DD-RSH-CAM predicts that Co_Ta in orthorhombic tantalum(V) nitride (Ta3N5) in #63 (Wyckoff position 4c, coordinated by 6 N at an average distance of 2.08 Å) (remark: this charge state isn't settled) has a distance from the Co atom to its nearest neighbour, N (charge +4) of 1.91 Å, a displacement of the Co atom from the lattice site (charge +4) of 0.85 Å, a distance from the Co atom to its nearest neighbour, N (charge +3) of 2.00 Å, a displacement of the Co atom from the lattice site (charge +3) of 0.66 Å, a distance from the Co atom to its nearest neighbour, N (charge +2) of 2.08 Å and a displacement of the Co atom from the lattice site (charge +2) of 0.32 Å.